[ωB97M(2) with measured sublimation enthalpies] reaction CoCp(CO)2(g) + 6 H2O2(g) → Co(s) + 7 CO2(g) + 17/2 H2(g) (remark: the same calculation in ωB97M-V missed its lab check): enthalpy change of the reaction at 298 K = -16.39 eV